Computed values

formula, symmetry, method, remark, mixing enthalpy with respect to C2/c InNbO4 and C2/c SbNbO4 [meV per atom]
InSbNb2O8, C2, hybrid DFT (HSE06), doubtful: the cell and its end members may not have kept one structure, 26.52